Calculated properties

[r2SCAN molecular dynamics] GaN (P6_3mc, no. 186), recoil event initiated on the gallium sublattice, wurtzite, knock-on atom bonded to 4 N, 192-atom cell, 0 K, recoil along [-0.52 1 -0.48 0.13] (41° from a bond direction), path passing 0.5 Å from the Ga atom 3.2 Å ahead: peak kinetic energy of any non-PKA atom (35.7 eV recoil) = 10.6 eV, peak kinetic energy of any non-PKA atom (42.8 eV recoil) = 13.3 eV, peak kinetic energy of any non-PKA atom (46.9 eV recoil) = 15.0 eV, peak kinetic energy of any non-PKA atom (51.4 eV recoil) = 16.6 eV
[r2SCAN molecular dynamics] AlSb (F-43m, no. 216), recoil event initiated on the aluminum sublattice, 4-fold coordinated by Sb, 144 atoms in the cell, 0 K, knock-on direction ≈3° from [110] and 38° from an outward bond vector, Al atom 4.4 Å ahead and 0.2 Å off that line: peak kinetic energy of any non-PKA atom (6.91 eV recoil) = 1.0 eV, peak kinetic energy of any non-PKA atom (8.29 eV recoil) = 1.6 eV, peak kinetic energy of any non-PKA atom (9.95 eV recoil) = 1.4 eV, peak kinetic energy of any non-PKA atom (10.9 eV recoil) = 1.7 eV, peak kinetic energy of any non-PKA atom (11.9 eV recoil) = 1.4 eV, peak kinetic energy of any non-PKA atom (14.3 eV recoil) = 2.0 eV